Calculated properties

At the r²SCAN+rVV10 with HSE06 band edges level, Fm-3m YP(100) on P-4m2 HgCdTe2(001) [zincblende (100)] (remark: this method failed a lab check: a barrier's change between two metals on one substrate) shows an E_c − E_F at the interface of 0.127 eV and an E_F − E_v at the interface of 0.305 eV. At the r²SCAN level, zirconium diboride/gallium antimonide (110) shows an energy per unit interface area of 1.69 J m-2. At the r²SCAN+rVV10 level, silver (100) [Fm-3m] grown on MgTe2O5 (010) [Pbcn] (remark: this method failed a lab check: work of separation) shows an interfacial work of separation of 0.628 J m-2. According to r²SCAN+rVV10 with HSE06 band edges, a film of AgLaOS (001) [P4/nmm] on copper(I) sulfide (101) [P43212], coincidence cell 2 has an E_v(AgLaOS) - E_v(Cu2S) of -0.0633 eV and an E_c(AgLaOS) - E_c(Cu2S) of 1.01 eV.